DFT results

At the r2SCAN level, C_O with added H near the a-Al2O3/a-In3GaZn2O8 interface (in the amorphous Al2O3, 0.3 Å away from interface 1) (remark: one site in one model; one charge is only metastable; includes a wider rearrangement of the stack; its depth differs with its charge; the same calculation in HSE06 missed its lab check) shows an ε(+3/+2) − E_VBM, a-In3GaZn2O8 of 3.13 eV and an ε(+1/0) − E_VBM, a-In3GaZn2O8 of 2.40 eV. At the r2SCAN level, C on O's site with added H near the interface of amorphous HfO2 on amorphous In3GaZn2O8 (0.5 Å into the amorphous In3GaZn2O8 from interface 1) (remark: one site in one model; one charge is only metastable; the glass itself may hold the carrier; the passivant doesn't stay bonded at the defect; includes a wider rearrangement of the stack; the same calculation in HSE06 missed its lab check) shows an ε(+5/+4) − E_VBM, a-In3GaZn2O8 of 1.73 eV and an ε(+3/-1) − E_VBM, a-In3GaZn2O8 of 1.49 eV.